{"formula": "Ge4Si3", "sg": "Cm", "case": "Al substituting for Ge (site 6 of 8), 1 in 24", "xc": "r2SCAN+rVV10", "remark": "doubtful", "substitution energy [eV]": 0.37}